Calculated properties

When NaBi2TaO6 (R3) is calculated with HSE06 hybrid DFT, the calculated widest DOS gap near the Fermi level E_F is 4.311 eV and the calculated HOMO-LUMO gap is 4.311 eV. When the (001) surface of Ti5NbZn6 (Immm) (11.9 Å film) is calculated with DFT (PBEsol), the mean NN distance is 2.710 angstrom, the distance between the top and bottom atomic planes of the slab is 9.882 angstrom and the minimum nearest-neighbour distance is 2.692 angstrom. When a neutral hafnium-on-nickel antisite defect (Hf(Ni)) in ordered Hf₀.₅Zr₀.₅Ni₂ (F4̄3m, no. 216) (24 atoms per supercell) is calculated with HSE06 hybrid DFT, the average DOS within approximately ±0.4 eV of the Fermi level is 0.534 states/eV per atom. We ran DFT (PBEsol) on a gallium-for-zinc substitution (Ga(Zn)) in ZnPd₄Sc₂Y (R3̄m, no. 166) (1 out of 4) and found that its average DOS within approximately ±0.4 eV of the Fermi level is 0.624 states/eV per atom. When Bi substituting for Nb in A15 Nb3Al (Pm-3n) (1 in 24) is calculated with r2SCAN meta-GGA, the length of lattice vector a is 5.212 angstrom, the average distance from the impurity site to the 14 nearest atoms is 3.122 angstrom and the volume change per atom is 1.699 %. We ran DFT-LDA on YSeF (P4/nmm, no. 129) and found that its calculated bandgap energy is 0.89 eV. When Mg2CdSe3 (C2/m) is calculated with r2SCAN meta-GGA, the average distance from Cd to its 4 nearest neighbors is 2.805 angstrom and the average distance from Mg to its 4 nearest neighbors is 2.756 angstrom. When Bi₂AuRb₂Cs₃ (R3̄m, no. 166) is calculated with DFT (PBEsol), the calculated widest DOS gap near the Fermi level E_F is 0.474 eV and the calculated HOMO-LUMO gap is 0.474 eV.